DFT results

r2SCAN+D3(BJ) predicts that a 2D sheet of Sb<sub>6</sub>S<sub>2</sub>Se<sub>2</sub>Te<sub>5</sub> in C2/m (2 layers) has a calculated direct gap E<sub>g</sub>,dir of 0.732 eV. HISS+SOC gives a (1 1 0)-oriented surface of ordered Ba<sub>0.5</sub>Ca<sub>1.5</sub>Ge in Pmc2<sub>1</sub> (8.6 Å film) a calculated direct gap E<sub>g</sub>,dir of 0.511 eV.